Computed values

intermetallic Pd5Cu3 (Cmmm) by r2SCAN → N(E) within ~0.4 eV of EF 0.840 states/eV per atom
intermetallic TiNb15 (Pm-3m) by AM05 → N(E) within ~0.4 eV of EF 1.485 states/eV per atom
Sc8C2BiPb3 (Amm2) by r2SCAN → N(E) within ~0.4 eV of EF 0.499 states/eV per atom, formation energy referenced to the I4/mmm phases of Sc4CPb2 and Sc4CBi2 -4.853 meV/atom
intermetallic FePtPdCu (I-4m2), Ag_Pd, 1 in 8 by PBEsol → N(E) within ~0.4 eV of EF 0.583 states/eV per atom, spin polarisation of the electronic states near the Fermi level -47.60 %, cell spin magnetic moment 30.28 μB, largest single-site spin moment (m_max) 3.180 μB
titanium niobium nitride Ti4Nb3N7 (C2/m), V_N^× (site 4 of 4), 42-atom cell by HSE06 → N(E) within ~0.4 eV of EF 0.287 states/eV per atom
Ta4IrCo (P4/mcc) by LDA → N(E) within ~0.4 eV of EF 0.894 states/eV per atom
Sr2Pd4AuGa3 (P-4m2), neutral Pd vacancy (site 1 of 3), 30-atom cell by PBEsol → N(E) within ~0.4 eV of EF 0.452 states/eV per atom
Zr2CrIr2CuAl2 (P-4m2), In_Ir (site 2 of 2), 1 in 8 by r2SCAN+rVV10 → N(E) within ~0.4 eV of EF 0.374 states/eV per atom, spin polarisation of the electronic states near the Fermi level 31.32 %, cell spin magnetic moment 9.842 μB, largest single-site spin moment (m_max) 3.538 μB
intermetallic Co7NiCu4 (P3m1), Pt_Co (site 5 of 7), 3.57% Pt by r2SCAN → N(E) within ~0.4 eV of EF 0.674 states/eV per atom, spin polarisation of the electronic states near the Fermi level -57.64 %, cell spin magnetic moment 48.29 μB, largest single-site spin moment (m_max) 1.838 μB
intermetallic Co4PtNi15 (P4/mmm), Pd_Co (site 2 of 2), 12.5% Pd by PBEsol → N(E) within ~0.4 eV of EF 1.368 states/eV per atom, spin polarisation of the electronic states near the Fermi level -66.34 %, cell spin magnetic moment 32.72 μB, largest single-site spin moment (m_max) 1.824 μB
Zr2InAl (I-4m2) by r2SCAN → N(E) within ~0.4 eV of EF 0.571 states/eV per atom
β-Ta2N, Na_Ta, 1 in 18 by HSE06 → N(E) within ~0.4 eV of EF 0.236 states/eV per atom